First-principles data

NiSi [Pnma], Pt-N pair (Pt on Ni's site and N off-centre on a vacant Ni site), MnP-type lattice, 96-site supercell, 3.45 Å apart on sites 3.34 Å apart, with 1 host neighbour(s) in common, N next to 3 Si and 1 Ni by RPBE on rescaled r2SCAN geometries (remark: not checked against measurements; may include binding to the vacancy beside N) => binding energy (positive for attraction) 0.119 eV
Ru(0001)-p(2×2)-O (θ = 1/4, hcp sites), C atom (bonded to H and 2 C, and to Ru of the surface; one of 2 alike) of intact adsorbed NiCp2, at a coverage of 0.99/nm² by r2SCAN ΔSCF on r2SCAN+rVV10 geometries (remark: not checked against measurements; partly dissociated, with a bond stretched by over 18%) => C 1s BE shift from C with 4 bonded H neighbors in CH<sub>4</sub> vapor (WF of the adsorbate-free surface added) -2.32 eV, carbon 1s chemical shift (initial-state part, relative to carbon bonded to 4 H in CH<sub>4</sub> vapour, after adding the work function of the surface without adsorbates) 1.73 eV, final-state (FS) term of the C 1s CLS (ref. C bound to 4 H in CH<sub>4</sub> gas, adsorbate-free surface WF added) -4.05 eV